DFT results

According to LAK on r2SCAN geometries, an O atom (bonded to 2 In and 1 Ga; 2.95 Å from the defect) at interstitial H (charge +1; as a hydroxyl; nearest metals Zn at 2.3 Å, Ga at 2.5 Å, In at 2.6 Å, Zn at 2.8 Å and In at 2.9 Å) in a-InGaZnO₄ (low density, 5.53 g/cc) (remark: such values missed their lab check; a learned potential made the glass) has a ¹⁷O QCC (C_Q) of 4.32 MHz.